Computed values

* CuGeO3 (C2/m): rVV10 (remark: not the ground state) lowest optical phonon at the zone centre (negative if imaginary) 99.44 cm⁻¹
* Ba2Sr4Bi3O2 (I4/mmm): DFT-PBEsol lowest optical phonon at the zone centre (negative if imaginary) 29.32 cm⁻¹
* HfW2TiO8 (Immm): PET-OMat-S (machine-learned potential) (remark: doubtful: it relaxed to a cell whose proportions differ from the given one's by over 8%) lowest optical phonon at the zone centre (negative if imaginary) -349.1 cm⁻¹
* MgLaPd2Zn (I-4m2): PET-OMat-S (machine-learned potential) lowest optical phonon at the zone centre (negative if imaginary) 79.47 cm⁻¹
* Ge3C (R-3m): DFT-PBEsol lowest optical phonon at the zone centre (negative if imaginary) 49.23 cm⁻¹
* Ag2GeS3 (P2_1/c): MACE-MPA-0 (machine-learned potential) lowest optical phonon at the zone centre (negative if imaginary) 22.93 cm⁻¹
* La2Au6Al (P-3m1): SevenNet-l3i5 (machine-learned potential) lowest optical phonon at the zone centre (negative if imaginary) 44.05 cm⁻¹
* RbCl2F (P4/mmm): WC lowest optical phonon at the zone centre (negative if imaginary) 50.94 cm⁻¹
* HfTiMoCu (P4mm): DFT-PBEsol lowest optical phonon at the zone centre (negative if imaginary) 108.3 cm⁻¹
* Co2Pd2Ni5 (C2/m): MACE-MPA-0 (machine-learned potential) lowest optical phonon at the zone centre (negative if imaginary) 128.3 cm⁻¹
* LaTa2Fe3 (P4/mmm): DFT-PBEsol lowest optical phonon at the zone centre (negative if imaginary) 54.29 cm⁻¹
* Zn2SeTe (Cm): DFT-PBEsol lowest optical phonon at the zone centre (negative if imaginary) 44.12 cm⁻¹
* Hf4ZrS4Se6 (Cm): PET-OMat-S+D3(BJ) (machine-learned potential) lowest optical phonon at the zone centre (negative if imaginary) 45.00 cm⁻¹
* Y4ScS4 (I4/m): DFT-PBEsol lowest optical phonon at the zone centre (negative if imaginary) 102.8 cm⁻¹
* VRh8 (I4/mmm): DFT-PBEsol lowest optical phonon at the zone centre (negative if imaginary) 142.8 cm⁻¹
* CaMgAu4In2 (R-3m): PET-OMat-S (machine-learned potential) lowest optical phonon at the zone centre (negative if imaginary) 38.13 cm⁻¹
* MnFe2Co3 (Cmmm): DFT-PBEsol lowest optical phonon at the zone centre (negative if imaginary) 66.59 cm⁻¹
* MgAu4CuAl2 (R-3m): PET-OMAD-S (machine-learned potential) lowest optical phonon at the zone centre (negative if imaginary) 36.96 cm⁻¹
* Cu2InAlTe4 (I-4): PET-OMat-S (machine-learned potential) lowest optical phonon at the zone centre (negative if imaginary) 48.17 cm⁻¹
* Ni3Al2 (Fdd2): DFT-PBEsol lowest optical phonon at the zone centre (negative if imaginary) 111.0 cm⁻¹
* MgZn2S2Se (Imm2): PET-OMat-S (machine-learned potential) lowest optical phonon at the zone centre (negative if imaginary) 71.19 cm⁻¹
* SrTl2O2 (R-3m): MACE-MPA-0+D3(BJ) (machine-learned potential) lowest optical phonon at the zone centre (negative if imaginary) 30.72 cm⁻¹
* PtGaGe (F-43m): DFT-PBEsol lowest optical phonon at the zone centre (negative if imaginary) 163.2 cm⁻¹
* CsSnBi (P6_3mc): DFT-PBEsol lowest optical phonon at the zone centre (negative if imaginary) 31.31 cm⁻¹
* AgInGeO4 (I-4): SevenNet-l3i5 (machine-learned potential) lowest optical phonon at the zone centre (negative if imaginary) 45.35 cm⁻¹
* Ti3TaNb2Ru6 (P-3m1): SevenNet-l3i5 (machine-learned potential) lowest optical phonon at the zone centre (negative if imaginary) -82.81 cm⁻¹
* Cu2AlTeSe2 (Cmc2_1): MACE-MPA-0 (machine-learned potential) lowest optical phonon at the zone centre (negative if imaginary) 47.58 cm⁻¹
* ScCoTiSi2 (C2/m): MACE-MPA-0 (machine-learned potential) lowest optical phonon at the zone centre (negative if imaginary) 128.7 cm⁻¹
* FrICl2 (R-3m): DFT-PBEsol lowest optical phonon at the zone centre (negative if imaginary) 39.68 cm⁻¹
* La3Ir7Rh2 (R-3m): MACE-MPA-0 (machine-learned potential) lowest optical phonon at the zone centre (negative if imaginary) 36.45 cm⁻¹
* Ba2NiB2O6 (C2/m): SevenNet-l3i5 (machine-learned potential) lowest optical phonon at the zone centre (negative if imaginary) 74.22 cm⁻¹
* CaZnO2 (P3_121): rigid-ion Morse (force field) lowest optical phonon at the zone centre (negative if imaginary) -56.71 cm⁻¹